C1 Co2 Sc1 (P6222, #180) by r²SCAN => density of states within about 0.4 eV of the Fermi level 0.814 states/eV per atom
Co2Cu3Al2 (R3m) by SevenNet-l3i5 (machine-learned potential) (remark: without LO-TO splitting) => highest zone-center phonon frequency 396 cm-1
Fe4 S1 Sb4 Se3 (P1, #1) by HSE06 => volume 17 Å³/atom
ScBi3O6 (P21/c), (010) surface, 9.2 Å film by HSE06 => calculated band gap 3.3 eV
Cu1 K2 Nb1 Se4(100) surface (Fddd, #70), 5.7 Å thick layer by HSE06 => calculated band gap 1.3 eV
Sc4PdNi2Zn (R-3m), (10-10) surface, 5.2 Å film by r²SCAN => density of states within about 0.2 eV of the Fermi level 0.850 states/eV per atom
Nb1 O8 V2 W1 (Cm, #8), substitutional Cl impurity at the O site (site 4 of 8), 1 in every 24 substituted by LDA => density of states within about 0.4 eV of the Fermi level 0.447 states/eV per atom, spin polarisation near the Fermi level 58.45 %, net spin moment of the cell 14.65 μB, largest spin moment on one atom 2.123 μB
Ag2 Al4 Cu1 (R3m, #160), substitutional Pb impurity at the Al site (next to 3 Ag, 6 Al and 3 Cu), 1 in every 16 substituted by r²SCAN => lattice constant a 2.937 Å, lattice constant c 45.24 Å, mean distance from the doped site to its 12 nearest neighbours 2.910 Å, change in volume per atom 3.639 %
Ag3 La1 Zn2 (P6/mmm, #191), neutral vacancy on the Zn sublattice, 36-atom simulation cell, with respect to the elemental phases by PET-MAD-S 1.6 (machine-learned potential) => formation energy 1.1 eV
Al2 Te5 (I4/m, #87) by LDA => formation energy -0.3 eV/atom
Au3 Yb7 (P63mc, #186), substitutional Ca impurity at the Yb site (site 1 of 3), 1 in every 28 substituted by N12 => substitution energy 0.3 eV
ZB InP(110) surface, 18.7 Å thick layer by HSE12s => ionization energy 5.6 eV; vs measured: ionisation energy = 5.69 eV ((110) face, photothreshold)